Calculated properties

Calculations on a (101)-oriented surface of TiO2 (titanium(IV) oxide) (I4_1/amd) (anatase structure, 17.6 Å slab, relaxed in the 1×1 cell, cut between atomic planes 1.18 Å apart, with O outermost on both sides) with r2SCAN (remark: may depend on the slab's thickness; may be a surface state) yield a depth of the highest filled level below the vacuum level of 7.64 eV.
With r²SCAN with HSE06 band edges, we obtain for Ag on Al's site in GaAl7N8 (Cm) (an ordered alloy, on the 2a site with 4 N neighbours at a mean 1.90 Å) a zero phonon line (hole capture at charge -2) of 2.68 eV, a relaxation energy (hole capture at charge -2) of 0.53 eV, a mean phonon energy (hole capture at charge -2) of 63 meV, a lower bound on the Huang Rhys factor (hole capture at charge -2) of 8.3, a classical barrier to nonradiative capture (hole capture at charge -2) of 2.20 eV and an emission width at 300 K (hole capture at charge -2) of 0.47 eV.
Calculations on the reaction Zn-O + H2O → Zn-OH + H-O of one molecule with one Zn-O bond in ZnSnO3 with an amorphous structure (search over bonds of this kind, lowest result) with r²SCAN on r²SCAN+rVV10 geometries (remark: barely checked against measurements; a learned potential made the glass; probably about 0.2 eV too low, to judge by coupled cluster on molecules; the search is unsure in glasses with a metal; includes a lasting rearrangement of the glass) yield a transition-state energy (relative to the free gas and the empty glass) of 0.20 eV.
With r²SCAN+rVV10//rev-vdW-DF2, we obtain for the reaction CH2NH2* → CH2* + NH2* on Si-terminated Mo5Si3(110) (remark: the same calculation in rev-vdW-DF2 missed its lab check) an activation barrier from the adsorbed reactant of 1.16 eV.